Computed values

formula  space group  functional  result  experimental value
ordered Hf0.5Ti0.5C  R-3m, no. 166  DFT-PBE  ρ_calc 9.12 g/cm^3; E_hull (compound itself excluded from the hull) 46 meV/atom; cohesive energy Ec 7.68 eV/atom; DOS at EF 0.14 per eV per atom  -
CuO3Y  P63/mmc, no. 194  DFT (r2SCAN)  ρ_calc 5.45 g/cm^3; cohesive energy Ec 5.54 eV/atom; DOS at EF 0.149 per eV per atom  -
NiRhH2  R-3m  DFT (r2SCAN)  ρ_calc 9.43 g/cm^3; cohesive energy Ec 3.65 eV/atom; DOS at EF 0.59 per eV per atom  -
La6ThIn  Fm-3m  r²SCAN+rVV10  ρ_calc 7.47 g/cm^3; E_hull (compound itself excluded from the hull) 57 meV/atom; cohesive energy Ec 4.44 eV/atom; DOS at EF 1.09 per eV per atom  -
Bi2O6Zn  P42/mnm, no. 136  DFT (r2SCAN)  ρ_calc 8.35 g/cm^3; E_hull (compound itself excluded from the hull) 48 meV/atom; cohesive energy Ec 3.62 eV/atom  -
CuGaS5Zn3  C2221, no. 20  DFT (r2SCAN)  ρ_calc 4.24 g/cm^3; E_hull (compound itself excluded from the hull) 3 meV/atom; cohesive energy Ec 3.46 eV/atom  -
BaYbIn2Pb2  P-6m2  DFT (r2SCAN)  ρ_calc 8.06 g/cm^3; E_hull (compound itself excluded from the hull) 36 meV/atom; cohesive energy Ec 2.99 eV/atom; DOS at EF 0.15 per eV per atom  -
AlHSiSr  P3m1, no. 156  r²SCAN+rVV10  ρ_calc 3.15 g/cm^3; E_hull (compound itself excluded from the hull) -57 meV/atom; cohesive energy Ec 3.75 eV/atom  -
Ag2KO4V  I-42m, no. 121  DFT (r2SCAN)  ρ_calc 5.05 g/cm^3; E_hull (compound itself excluded from the hull) 15 meV/atom; cohesive energy Ec 4.46 eV/atom  -
BaCl2O8  Fddd, no. 70  DFT (r2SCAN)  ρ_calc 3.26 g/cm^3; E_hull (compound itself excluded from the hull) 114 meV/atom; cohesive energy Ec 3.20 eV/atom  BaCl2O8 (hexagonal): density 3.681 g/cm³ (298 K)
P2Se6Sn2  Pc, no. 7  r²SCAN+rVV10  ρ_calc 4.90 g/cm^3; E_hull (compound itself excluded from the hull) 9 meV/atom; cohesive energy Ec 3.32 eV/atom  P2Se6Sn2 (phase not stated): density 4.99 g/cm³ (monoclinic)
HgO8P2Zn2  P-1, no. 2  DFT (r2SCAN)  ρ_calc 4.40 g/cm^3; E_hull (compound itself excluded from the hull) 29 meV/atom; cohesive energy Ec 4.44 eV/atom  -
YSc2OsC4  Immm  BEEF-vdW  ρ_calc 6.93 g/cm^3; DOS at EF 0.32 per eV per atom  -
AsPb  Fm-3m, no. 225  DFT-PBEsol  ρ_calc 9.14 g/cm^3; DOS at EF 0.43 per eV per atom  -
LiMnSb  F-43m  r²SCAN+rVV10  ρ_calc 4.60 g/cm^3; cohesive energy Ec 3.06 eV/atom  -
AgBr6HfIn  R3, no. 146  vdW-DF-cx  ρ_calc 5.37 g/cm^3  -
Mo6NaS2Se6  R-3, no. 148  DFT (r2SCAN)  ρ_calc 6.02 g/cm^3; E_hull (compound itself excluded from the hull) 14 meV/atom; cohesive energy Ec 4.49 eV/atom; DOS at EF 0.53 per eV per atom  -
ordered Na1.5Li1.5ScF6  Ia-3d, no. 230  DFT (r2SCAN)  ρ_calc 2.78 g/cm^3; E_hull (compound itself excluded from the hull) -4 meV/atom; cohesive energy Ec 4.90 eV/atom  -
Ba2CuO3  Immm, no. 71  DFT (r2SCAN)  ρ_calc 6.28 g/cm^3; E_hull (compound itself excluded from the hull) -26 meV/atom; cohesive energy Ec 4.94 eV/atom  -
Li3MgN3Zr  R3m, no. 160  DFT (r2SCAN)  ρ_calc 3.66 g/cm^3; E_hull (compound itself excluded from the hull) 33 meV/atom; cohesive energy Ec 4.39 eV/atom  -
paratellurite (O2Te)  -  r²SCAN+rVV10  ρ_calc 6.06 g/cm^3; E_hull (compound itself excluded from the hull) -64 meV/atom; cohesive energy Ec 3.85 eV/atom  density 5.99 g/cm³ (tetragonal, 298 K, X-ray density), cohesive energy 3.57 eV per atom (heats of formation)
Nb4Hg  I4/mmm  optB86b-vdW  ρ_calc 10.40 g/cm^3; DOS at EF 1.17 per eV per atom  -
Ag2BiInTe4  I-42m  r²SCAN+rVV10  ρ_calc 6.15 g/cm^3; E_hull (compound itself excluded from the hull) 100 meV/atom; cohesive energy Ec 2.86 eV/atom  -
Cs3LuO6Sc2  Pna21, no. 33  DFT (r2SCAN)  ρ_calc 4.85 g/cm^3; E_hull (compound itself excluded from the hull) 8 meV/atom; cohesive energy Ec 5.52 eV/atom  -
KRhSr2  P-3m1, no. 164  DFT (r2SCAN)  ρ_calc 2.88 g/cm^3; E_hull (compound itself excluded from the hull) 98 meV/atom; cohesive energy Ec 2.53 eV/atom; DOS at EF 0.52 per eV per atom  -
Rh3Ga2Pb  P6/mmm  r²SCAN+rVV10  ρ_calc 10.39 g/cm^3; E_hull (compound itself excluded from the hull) 98 meV/atom; cohesive energy Ec 4.88 eV/atom; DOS at EF 0.25 per eV per atom  -
Ho5Mg3P5S2  P3m1, no. 156  DFT (r2SCAN)  ρ_calc 5.73 g/cm^3; E_hull (compound itself excluded from the hull) 74 meV/atom; DOS at EF 0.19 per eV per atom  -
LiSrN  Pnma  optB86b-vdW  ρ_calc 3.66 g/cm^3; E_hull (compound itself excluded from the hull) -22 meV/atom  -
CaPdCu2Be2  Cmmm  DFT (r2SCAN)  ρ_calc 5.80 g/cm^3; cohesive energy Ec 3.87 eV/atom; DOS at EF 0.354 per eV per atom  -
BiBeF5  P1  r²SCAN+rVV10  ρ_calc 5.74 g/cm^3; E_hull (compound itself excluded from the hull) 60 meV/atom; cohesive energy Ec 4.53 eV/atom  -
Mg2PdB2  R-3m  DFT (r2SCAN)  ρ_calc 4.77 g/cm^3; cohesive energy Ec 4.27 eV/atom; DOS at EF 0.265 per eV per atom  -
H-BLaO3  -  DFT (r2SCAN)  ρ_calc 5.11 g/cm^3; E_hull (compound itself excluded from the hull) 16 meV/atom; cohesive energy Ec 7.06 eV/atom  density 5.12 g/cm³ (high-temperature monoclinic, X-ray density)